Simulation summary

[transition-state theory on r2SCAN+rVV10] amorphous SiO2 with 4.1 OH per nm², reaction O-H* + RuO4 → O-RuO3(OH)* at a full inhibitor layer of trimethoxy(phenyl)silane (bound by SiPh(OMe)3 + H* → SiC8H11O2* + CH4O; 2.1 per nm²), less one molecule per cell,, 1.45 nm² cell, gas at 10 Pa (remark: not checked against measurements; a lower path may exist; one patch of a glass that a learned potential made; the product can fall back, so it assumes a further step that takes 1 s; the reference layer relaxed to a lower form; the slab has a lower form; with estimated vibrations): log10(net TOF / s⁻¹) at 150 °C, without competing reactions = -23.3, log10(net TOF / s⁻¹) at 250 °C, without competing reactions = -21.2, log10(net TOF / s⁻¹) at 350 °C, without competing reactions = -19.7